First-principles data

Crystal  Symmetry  Case  Theory  Remark  Result  measured
(110) tetragonal SrMoF6 surface  I4/m, tetragonal  film 8.7 angstroms in thickness  DFT-r2SCAN  -  largest spin moment on one atom 1.711 μB  -
LaYO3  R-3  -  WC  -  theoretical band gap 3.91 eV  -
hexagonal SrTa4O11  P6_322, hexagonal  substitutional selenium on the oxygen site (site 2 of 3), 1-in-22 replacement  DFT-PBEsol  -  theoretical widest gap near the Fermi level 2.150 eV; theoretical gap between filled and empty levels 2.150 eV  -
tetragonal Ta5NbSi4  P4/m, tetragonal  -  rSCAN  -  density of states within about 0.4 eV of the Fermi level 0.520 states/eV per atom  -
tetragonal TiV5Sn2  P-4m2, tetragonal  substitutional aluminum on the tin site, 1-in-8 replacement  DFT-HSE06  -  density of states within about 0.4 eV of the Fermi level 0.769 states/eV per atom  -
triclinic MnCl2Br2  P-1, triclinic  substitutional niobium on the manganese site, 1-in-6 replacement  DD-r2SCANH  -  theoretical widest gap near the Fermi level 1.086 eV; theoretical gap between filled and empty levels 1.086 eV; net spin moment of the cell 16 μB; largest spin moment on one atom 3.973 μB  -
YI3  R-3  sheet, 2 layers  HSE06+D3  -  electron affinity 3.21 eV  -
monoclinic La3Ni8Au  Cm, monoclinic  -  optB88-vdW  -  density of states within about 0.4 eV of the Fermi level 0.686 states/eV per atom  -
TiRuIrAl  -  (110) film, about 11 Å thick, with In for the outermost Al  SG4  -  density of states within about 0.2 eV of the Fermi level 0.545 states/eV per atom  -
tetragonal Co2NiB  I-4, tetragonal  -  HISS  -  net moment 0.99 μB/atom  -
Ni5InP  P4/mmm  neutral Ni vacancy (12-fold site), 28-atom cell  DFT-HSE06  -  density of states within about 0.4 eV of the Fermi level 0.197 states/eV per atom  -
monoclinic As2Te3  -  substitutional rhodium on the arsenic site (3-fold site), 1-in-12 replacement  r2SCAN0  doubtful: the k-mesh, or the interpolation on it, may be too coarse  theoretical widest gap near the Fermi level 1.656 eV; theoretical gap between filled and empty levels 1.656 eV  undoped As2Te3 (C2/m): band gap 1.0 eV (298 K)
orthorhombic Cs2AgCuO4  Amm2, orthorhombic  -  DFT-HSE06  -  energy of formation -0.73 eV/atom  -
(001) monoclinic LaIrO4 surface  P2_1/c, monoclinic  film 11.1 angstroms in thickness  r2SCAN+rVV10  -  work function 4.30 eV  -
monoclinic Zr3Ni8Al  Cm, monoclinic  substitutional scandium on the zirconium site (next to 1 Al, 12 Ni and 3 Zr), 1-in-9 replacement  DFT-HSE06  doubtful: it includes the strain energy of another functional's geometry  substitution energy -0.22 eV  -
Ta3Mn  Pm-3n  neutral Mn vacancy, 32-atom cell  DFT-PBEsol  -  density of states within about 0.4 eV of the Fermi level 1.016 states/eV per atom  -
cubic TaCoCuAl  F-43m, cubic  -  r2SCAN+rVV10  -  energy of formation -0.25 eV/atom  -
trigonal Ti6In2N  P-3m1, trigonal  -  DFT-r2SCAN  -  volume 16.2 Å³/atom  -
(010) monoclinic Ga6P5Sb surface  Cm, monoclinic  film 11.7 angstroms in thickness  r2SCAN+rVV10  -  theoretical smallest direct gap 1.018 eV  -
SnSi5N8  Pm  neutral Si vacancy (site 2 of 5), 28-atom cell  DFT-HSE06  -  theoretical widest gap near the Fermi level 3.149 eV; theoretical gap between filled and empty levels 3.149 eV  -
Cd4ZnHgS4Se2  Cm  -  M08-SO  -  theoretical band gap 3.52 eV  -
Mg3ZnSn2O8  Imm2  neutral Zn-on-Mg antisite (4-fold site), 28-atom cell, from the pure elements  DFT (LDA)  doubtful: it includes the strain energy of another functional's geometry  defect formation energy 2.40 eV  -
monoclinic Cd4ZnS3Se2  Cm, monoclinic  -  DFT-HSE06  -  volume 25.6 Å³/atom  -
monoclinic Pb2SeTe  Pm, monoclinic  substitutional antimony on the tellurium site (site 3 of 3), 1-in-6 replacement  PET-MAD-S 1.6 (machine-learned potential)  -  substitution energy 0.98 eV  -
Cs2Ga2As2O  -  (110) film, about 8 Å thick, orientation given in the ordered crystal's axes, with rubidium in place of the outermost cesium  DFT-HSE06  -  ionization energy 3.62 eV  -
PtPd8As2  P-1  neutral Pd vacancy (next to 2 As), 33-atom cell, from the pure elements  MACE-MPA-0 (machine-learned potential)  -  defect formation energy 0.87 eV  -
Mn2Fe3Co2  -  (110) film, about 11 Å thick (on the ordered crystal's own axes), with Ni for the outermost Co  DFT-r2SCAN  -  density of states within about 0.2 eV of the Fermi level 0.555 states/eV per atom; spin polarisation near the Fermi level -44.50 %; largest spin moment on one atom 3.854 μB  -
orthorhombic Sc3RhNi2Si3  Amm2, orthorhombic  -  DFT (LDA)  doubtful: it includes the strain energy of another functional's geometry  energy of formation -0.97 eV/atom  -
Pt2Ag3  P2/m  -  SOGGA  -  density of states within about 0.4 eV of the Fermi level 0.516 states/eV per atom  -
K3H2F  Immm  Se substituting for F, 1 in 5  DFT-HSE06  -  lattice constant a 4.067 Å; lattice constant b 5.687 Å; lattice constant c 11.90 Å; mean distance from the doped site to its 6 nearest neighbours 3.122 Å; change in volume per atom 7.295 %  -
rhombohedral Fe5Co3  R-3m, rhombohedral  -  PBEsol+DMFT  -  largest lasting moment of a d shell in the paramagnet 2.330 μB; largest instantaneous moment of a d shell 2.630 μB  -
AlB2-type YSi2  -  -  DFT-r2SCAN  -  density of states within about 0.4 eV of the Fermi level 0.500 states/eV per atom  -